{"compound": "aqueous [WO2F2(H2O)2]", "system": "octahedral, singlet", "method": "B3LYP-D4/C-PCM with 12 explicit outer waters", "d_avg(W–F) [Å]": 1.915, "average tungsten–oxo bond length [Å]": 1.739, "mean W–O(aqua) distance [Å]": 2.222, "number of H-bonds donated by the solute to the outer waters": 4, "number of hydrogen bonds accepted from outer-sphere water molecules": 3}
{"compound": "aqueous species WO2F2(OH)(H2O)⁻", "system": "octahedral, spin multiplicity 1", "method": "B3LYP-D4/C-PCM with 12 explicit outer waters", "d_avg(W–F) [Å]": 2.011, "average tungsten–oxo bond length [Å]": 1.743, "mean W–O(hydroxo) distance [Å]": 1.941, "mean W–O(aqua) distance [Å]": 2.296, "number of H-bonds donated by the solute to the outer waters": 3, "number of hydrogen bonds accepted from outer-sphere water molecules": 6}
{"compound": "aqueous species WO2F4²⁻", "system": "octahedral, spin multiplicity 1", "method": "B3LYP-D4/C-PCM with 12 explicit outer waters", "d_avg(W–F) [Å]": 2.003, "average tungsten–oxo bond length [Å]": 1.748, "number of H-bonds donated by the solute to the outer waters": 0.00, "number of hydrogen bonds accepted from outer-sphere water molecules": 8}